{"compound": "V2Ir9Ni", "space_group": "P4/mmm, no. 123", "system": "neutral Ni vacancy defect, 48-atom cell", "method": "HSE", "density of states within about 0.4 eV of the Fermi level [states/eV per atom]": 0.590}
{"compound": "HfTaVC2", "space_group": "R3m, no. 160", "system": "Si replacing C (next to 3 Ta and 3 V), 1 in 14", "method": "HISS", "remark": "doubtful: the average over energy may be far from the value at the Fermi level itself, and can even change the other way", "density of states within about 0.4 eV of the Fermi level [states/eV per atom]": 0.315}
{"compound": "Mg3Y2", "space_group": "P4/mmm, no. 123", "system": "neutral Y vacancy defect (8-fold site), 40-atom cell", "method": "HSE", "density of states within about 0.4 eV of the Fermi level [states/eV per atom]": 0.663}
{"compound": "pentatitanium trisilicide", "space_group": "I4/mcm, no. 140", "system": "Sn replacing Si (10-fold site), 1 in 12", "method": "HSE12s", "density of states within about 0.4 eV of the Fermi level [states/eV per atom]": 0.807}
{"compound": "Zr8C4O", "space_group": "P-4m2, no. 115", "method": "HSE", "density of states within about 0.4 eV of the Fermi level [states/eV per atom]": 0.369}
{"compound": "TaNb2WS8", "space_group": "R3m", "method": "SCAN+rVV10", "density of states within about 0.4 eV of the Fermi level [states/eV per atom]": 0.506}
{"compound": "SrCa2Zn2", "space_group": "P4/mbm, no. 127", "system": "Cd replacing Ca, 25% Cd", "method": "DFT-LDA", "density of states within about 0.4 eV of the Fermi level [states/eV per atom]": 0.695}
{"compound": "SnZr2MoS8", "space_group": "C2/m, no. 12", "system": "neutral Sn antisite on the Zr site, 24-atom cell", "method": "r²SCAN", "density of states within about 0.4 eV of the Fermi level [states/eV per atom]": 0.348}
{"compound": "BaZn2GaP", "space_group": "I4mm, no. 107", "system": "Cs replacing Ba, 1 in 5", "method": "optPBE-vdW", "density of states within about 0.4 eV of the Fermi level [states/eV per atom]": 0.216}
{"compound": "Nb2MoVS8", "space_group": "P-6m2", "system": "Se substituting for S (site 2 of 4), 1 in 24", "method": "rVV10", "density of states within about 0.4 eV of the Fermi level [states/eV per atom]": 0.495, "spin polarisation near the Fermi level [%]": -7.08, "net spin moment of the cell [μB]": 3.177, "largest spin moment on one atom [μB]": 0.882}
{"compound": "Sr8BiSb5", "space_group": "I-4, no. 82", "method": "HSE", "density of states within about 0.4 eV of the Fermi level [states/eV per atom]": 0.639}
{"compound": "Ti2CoNiSi2", "space_group": "Pmc21, no. 26", "system": "neutral Ni vacancy defect, 24-atom cell", "method": "r²SCAN", "remark": "doubtful: the average over energy may be far from the value at the Fermi level itself, and can even change the other way", "density of states within about 0.4 eV of the Fermi level [states/eV per atom]": 0.716}
{"compound": "WZnAl2", "space_group": "I-4m2, no. 119", "system": "Mo replacing W, 1 in 9", "method": "HSE", "density of states within about 0.4 eV of the Fermi level [states/eV per atom]": 0.121}
{"compound": "ordered Mg0.5Zn0.5Ni2", "space_group": "F-43m, no. 216", "method": "SCAN", "density of states within about 0.4 eV of the Fermi level [states/eV per atom]": 0.908}
{"compound": "TiNb2Mo", "space_group": "Fm-3m, no. 225", "system": "Sn replacing Nb, 1 in 32", "method": "r²SCAN", "density of states within about 0.4 eV of the Fermi level [states/eV per atom]": 1.296}
{"compound": "Heusler Co2MnGa", "space_group": "Fm-3m, no. 225", "method": "r²SCAN-L", "density of states within about 0.4 eV of the Fermi level [states/eV per atom]": 0.718, "spin polarisation near the Fermi level [%]": 40.40, "largest spin moment on one atom [μB]": 2.796, "measured": "ordered moment 3 μB (L21, for Mn)"}
{"compound": "TaRuSi", "space_group": "P21/m", "method": "r²SCAN+SOC", "density of states within about 0.4 eV of the Fermi level [states/eV per atom]": 0.582}
{"compound": "Mg5ZnGa6", "space_group": "Immm, no. 71", "system": "In replacing Mg (site 1 of 3), 1 in 15", "method": "DFT-LDA", "density of states within about 0.4 eV of the Fermi level [states/eV per atom]": 0.348}
{"compound": "B8 aluminum arsenide", "method": "MVS", "density of states within about 0.4 eV of the Fermi level [states/eV per atom]": 0.157}
{"compound": "HfTi6SiC4", "space_group": "P-6m2, no. 187", "system": "Zr replacing Ti (site 2 of 3), 1 in 24", "method": "SCAN+rVV10", "density of states within about 0.4 eV of the Fermi level [states/eV per atom]": 0.433}
{"compound": "Ti5CuSb2", "space_group": "C2/c, no. 15", "system": "neutral Ti vacancy defect (15-fold site), 32-atom cell", "method": "DFT-LDA", "density of states within about 0.4 eV of the Fermi level [states/eV per atom]": 1.223}
{"compound": "Li2ScMnS4", "space_group": "P2/m, no. 10", "system": "neutral Cu interstitial, 32-atom cell", "method": "GGA-PBEsol", "density of states within about 0.4 eV of the Fermi level [states/eV per atom]": 0.248, "spin polarisation near the Fermi level [%]": 62.26, "net spin moment of the cell [μB]": 16.98, "largest spin moment on one atom [μB]": 3.837}
{"compound": "CdYCu", "space_group": "P-62m, no. 189", "method": "GGA-PBEsol", "density of states within about 0.4 eV of the Fermi level [states/eV per atom]": 0.708, "highest zone-centre vibration of the computed cell [cm⁻¹]": 189.9}
{"compound": "HfNiP", "space_group": "Pnma, no. 62", "system": "Nb replacing Hf, 1 in 8", "method": "r²SCAN", "density of states within about 0.4 eV of the Fermi level [states/eV per atom]": 0.460}
{"compound": "Pt9AuCu2", "space_group": "P4/mmm", "system": "In substituting for Au, 1 in 4", "method": "HSE", "density of states within about 0.4 eV of the Fermi level [states/eV per atom]": 0.604}
{"compound": "V3Co2Ga2", "space_group": "R-3m", "method": "BEEF-vdW", "density of states within about 0.4 eV of the Fermi level [states/eV per atom]": 0.920, "spin polarisation near the Fermi level [%]": 21.82, "largest spin moment on one atom [μB]": 0.777}
{"compound": "Sc3ZnAl2", "space_group": "P4/mmm", "system": "Li substituting for Zn, 1 in 4", "method": "HSE", "density of states within about 0.4 eV of the Fermi level [states/eV per atom]": 0.400}
{"compound": "CaMn4Al8", "space_group": "I4/mmm, no. 139", "system": "Ni replacing Mn, 12.5% Ni", "method": "r²SCAN", "density of states within about 0.4 eV of the Fermi level [states/eV per atom]": 0.476, "spin polarisation near the Fermi level [%]": -37.07, "net spin moment of the cell [μB]": 20.03, "largest spin moment on one atom [μB]": 3.126}
{"compound": "cubic Laves phase EuPt2", "system": "Co replacing Pt, 1 in 16", "method": "GGA-PBEsol", "density of states within about 0.4 eV of the Fermi level [states/eV per atom]": 2.712, "spin polarisation near the Fermi level [%]": 76.13, "largest spin moment on one atom [μB]": 6.777}
{"compound": "Ta2N", "space_group": "P-31m", "system": "Se substituting for N (site 2 of 2), 1 in 9", "method": "GGA-PBEsol", "density of states within about 0.4 eV of the Fermi level [states/eV per atom]": 0.424}
{"compound": "MgZr3N", "space_group": "Pm-3m", "method": "r²SCAN", "density of states within about 0.4 eV of the Fermi level [states/eV per atom]": 0.513}
{"compound": "Ti10ON", "space_group": "P-1", "method": "OFR2", "density of states within about 0.4 eV of the Fermi level [states/eV per atom]": 0.832}